Compound, Case, Method, Remark, Decadic logarithm of the uptake rate ratio r(Cu(111))/r(SiO2) at 150 °C, Decadic logarithm of the uptake rate ratio r(Cu(111))/r(SiO2) at 250 °C, Decadic logarithm of the uptake rate ratio r(Cu(111))/r(SiO2) at 350 °C
bare Cu(111) versus amorphous SiO2 with 4.1 OH per nm², "initial uptake of bis(diethylamino)silane with no inhibitor, precursor at 10 Pa", transition-state theory on r²SCAN+rVV10 (no better than guessing on published processes), "this method missed its lab check on sticking probabilities; first steps on ideal surfaces, not a film's selectivity; one patch of a glass that a learned potential made; the reference surface relaxed to a lower form; the slab has a lower form; this approach missed its lab check on selectivity; uptake on Cu(111) may be too high", 0.3, 1.5, 2.6